Simulation summary

Cr2MoSi6 (C222), (001) surface plane, 12.9 Å film
functional: DFT-LDA
remark: doubtful: it includes the strain energy of another functional's geometry
surface energy: 2.29 J/m2

Ni2Ge (P63/mmc), (11-20) surface, 4.0 Å film
functional: PET-OMAD-S (machine-learned potential)
surface energy: 1.47 J/m2

NbWMo (Fmm2), (010) surface, 9.0 Å film
functional: DFT-LDA
surface energy: 3.12 J/m2

MoCaS2Cl (I-4m2), (100) surface plane, 3.8 Å film
functional: DFT (PBE)
remark: doubtful: it includes the strain energy of another functional's geometry
surface energy: 0.59 J/m2

AuZr2 (I4/mmm), (100) surface plane, 6.6 Å film
functional: DFT (PBE)
surface energy: 1.63 J/m2

B2 AlCo (Pm-3m), (110) surface plane, 9.9 Å film
functional: WC
remark: doubtful: it includes the strain energy of another functional's geometry
surface energy: 2.35 J/m2

C54 TiGe2 (Fddd), (100) surface, 7.4 Å film
functional: revPBE
remark: doubtful: it includes the strain energy of another functional's geometry
surface energy: 1.37 J/m2

NiCoFe (I4mm), (100) surface plane, 6.1 Å film
functional: DFT (PBEsol)
surface energy: 2.74 J/m2

rutile GeO2 (P42/mnm), (100) surface plane, 8.9 Å film
functional: rSCAN
remark: doubtful: it includes the strain energy of another functional's geometry
surface energy: 1.24 J/m2

ZnBeCaGe2 (P4/nmm), (100) surface plane, 4.0 Å film
functional: PET-MAD-S 1.6 (machine-learned potential)
surface energy: 0.91 J/m2

rocksalt ScN, (001) surface plane, 4.5 Å film
functional: MACE-MPA-0 (machine-learned potential)
surface energy: 1.14 J/m2

TaTiSi4 (Amm2), (010) surface plane, 5.3 Å film
functional: PET-MAD-S 1.6 (machine-learned potential)
surface energy: 2.23 J/m2

zincblende CdSe, (110) surface plane, 4.4 Å film
functional: revPBE
remark: doubtful: it includes the strain energy of another functional's geometry
surface energy: 0.14 J/m2

S phase (Al2CuMg), (001) surface plane, 14.2 Å film
functional: DFT (PBE)
remark: doubtful: it includes the strain energy of another functional's geometry
surface energy: 1.35 J/m2

GeSiO4 (I41md), (110) surface, 8.6 Å film
functional: DFT (PBEsol)
surface energy: 1.10 J/m2

WMo6 (C2/m), (001) surface, 15.7 Å film
functional: r2SCAN meta-GGA
remark: doubtful: it includes the strain energy of another functional's geometry
surface energy: 3.29 J/m2

PdNiGeSi (Pmm2), (110) surface, 4.6 Å film
functional: r2SCAN meta-GGA
remark: doubtful: it includes the strain energy of another functional's geometry
surface energy: 0.79 J/m2

Al2GaScP4 (P4/mmm), (110) surface plane, 5.2 Å film
functional: DFT-LDA
remark: doubtful: it includes the strain energy of another functional's geometry
surface energy: 0.72 J/m2

BiAuSr (P63/mmc), (11-20) surface plane, 4.9 Å film
functional: SevenNet-0 (machine-learned potential)
surface energy: 0.37 J/m2

TiYSi (P4/nmm), (100) surface plane, 8.1 Å film
functional: DFT (PBE)
surface energy: 1.58 J/m2

InY2 (P63/mmc), (10-10) surface plane, 4.6 Å film
functional: PET-OMat-S (machine-learned potential)
surface energy: 1.04 J/m2

NbP (I41md), (110) surface, 7.1 Å film
functional: PET-MAD-S 1.6 (machine-learned potential)
surface energy: 2.21 J/m2

Si2CGe (R3m), (11-20) surface plane, 5.2 Å film
functional: DFT (PBE)
surface energy: 0.63 J/m2

Co (Fm-3m), (110) surface, 6.1 Å film
functional: DFT (PBEsol)
surface energy: 2.88 J/m2
experiment: Co (Fm-3m): mean surface energy 2.282 J/m² (high temperature, near melting point)